At the r²SCAN+rVV10 level, tetragonal BaSnAs2 (space group No. 122) shows a formation enthalpy of -0.74 eV atom⁻¹.
According to r²SCAN+rVV10, cubic Ag3VTe4 (space group No. 215) has a formation enthalpy of -0.14 eV atom⁻¹.
At the r²SCANh level, tetragonal Ca3MgS4 (space group No. 123) shows a formation enthalpy of -2.25 eV atom⁻¹.
At the r2SCAN meta-GGA level, monoclinic CaMo3O6 (space group No. 8) shows a formation enthalpy of -2.19 eV atom⁻¹.
According to r2SCAN meta-GGA, monoclinic Na5LiB6O12 (space group No. 5) has a formation enthalpy of -2.43 eV atom⁻¹.
At the r²SCAN+rVV10 level, hexagonal SrPtSb (space group No. 187) shows a formation enthalpy of -1.06 eV atom⁻¹.
At the r2SCAN meta-GGA level, ScFe3Co4 (space group Im-3m) shows a formation enthalpy of -0.19 eV atom⁻¹.
At the r2SCAN meta-GGA level, ErZr2TaRu4 (space group P4/mmm) shows a formation enthalpy of -0.61 eV atom⁻¹.
According to r2SCAN meta-GGA, SrBe2Si2O7 (space group Pmn21) has a formation enthalpy of -3.13 eV atom⁻¹.
According to r2SCAN meta-GGA, tetragonal RuP4 (space group No. 92) has a formation enthalpy of -0.51 eV atom⁻¹.
At the r²SCAN+U level, monoclinic Mg3WO6 (space group No. 7) shows a formation enthalpy of -2.67 eV atom⁻¹.
According to r2SCAN meta-GGA, hexagonal Hf2Se (space group No. 194) has a formation enthalpy of -0.93 eV atom⁻¹.